DFT results

At the DFT-LDA level, Sc2AlN3 (space group Immm) shows a lowest optical phonon frequency at Γ (imaginary shown as negative) of 145.2 cm-1.
According to r²SCAN+D3(BJ), bismuth pentafluoride (space group I4/m) has a lowest optical phonon frequency at Γ (imaginary shown as negative) of 117.2 cm-1, a one-third of the trace of the high-frequency dielectric tensor of 2.549, a n_avg (long-wavelength limit, mean over directions) of 1.597 and a refractive index difference ne − no of 0.019.
According to PET-MAD-S 1.6 (machine-learned potential), spinel germanium(IV) nitride (biaxially strained by -0.75% in the (001) plane) has a lowest optical phonon frequency at Γ (imaginary shown as negative) of 151.6 cm-1.
According to rev-vdW-DF2, h-boron nitride (space group P6_3/mmc) (+1.6% uniaxial strain parallel to [11-20]) has a lowest optical phonon frequency at Γ (imaginary shown as negative) of 35.78 cm-1.